First-principles data

Formula; Symmetry; Functional; net spin moment [μB/atom]
SnLi5; P6/mmm; r²SCAN; 0.00
bromide of Millon's base (Hg2NBr); -; r2SCAN+rVV10; 0.00